Simulation summary

[PBE0] Al2 La1 O6 Sc1 [P-3m1]: calculated lowest direct band-gap energy E_dir = 6.062 eV, median optical transition energy E_med = 11.88 eV
[DFT (PBEsol)] In2AlNAs2 [P-3m1]: formation energy = 0.07 eV/atom
[AM05] Fe1 In1 Nb1 Ru1 [F-43m] (remark: without LO-TO splitting): highest Γ-point phonon frequency = 234 cm^-1
[r2SCAN meta-GGA] MgTi2O4 spinel [Fd-3m], -2.4% biaxial strain in the (111) plane: volume per atom = 10.6 Å3/atom
[rev-vdW-DF2] O1 P8 Se11 [P1]: calculated lowest direct band-gap energy E_dir = 1.649 eV
[r2SCAN meta-GGA] D0a NbNi3, -3% uniaxial strain along [100], other dimensions held: electronic density of states near the Fermi level (within about 0.2 eV) = 0.605 states/eV per atom, E_strained − E_unstrained = 13.99 meV/atom, applied uniaxial stress (σ > 0 for tension) = -12.80 GPa
[MACE-MPA-0 (machine-learned potential)] ordered La2In0.5Ga0.5N [P-6m2], on the lattice of Sc4InGaN2: stiffness matrix element C44 = 95.67 GPa, ν_VRH = 0.447, vL (polycrystal) = 5.626 km s⁻¹, transverse sound velocity vt of the polycrystalline aggregate = 1.741 km s⁻¹, Debye temperature derived from elastic moduli = 231.3 K
[SOGGA11] TeO3 [P-421c]: photon energy at which the absorption coefficient reaches 10 μm⁻¹ = 1.979 eV, power reflection coefficient at 589 nm = 20.06 %, n at 589 nm = 2.500, extinction coefficient at 589 nm = 0.509, n at 193 nm = 2.164, extinction coefficient at 193 nm = 0.668
[DFT (PBEsol)] Cd5 Sc4 Ti1 [P4/mmm], -0.5% biaxial strain in the (110) plane: net magnetization = 0.07 μB/atom
[PET-OMat-S (machine-learned potential)] Ni1 Pt12 Re3 [P4/mmm]: formation energy = 0.02 eV/atom
[DFT (PBEsol)] N6 Zn1 [C2]: volume per atom = 14.0 Å3/atom
[B1WC] 3R-Lu2CCl2: calculated lowest direct band-gap energy E_dir = 1.989 eV